First-principles data

1. amorphous InGaZnO4 of low density (4.75 g/cm³), O atom (bonded to 2 Ga and 1 Zn; 3.65 Å from the defect) at an O vacancy holding two H (charge +2; as one H on metal and a hydroxyl; the missing O was bonded to 1 Ga and 2 Zn; nearest metals Ga at 1.8 Å, Zn at 2.5 Å, Zn at 2.8 Å, In at 3.1 Å and Ga at 3.7 Å): LAK on r2SCAN geometries (remark: such values missed their lab check; a learned potential made the glass) ¹⁷O NMR quadrupolar coupling parameter C_Q 4.93 MHz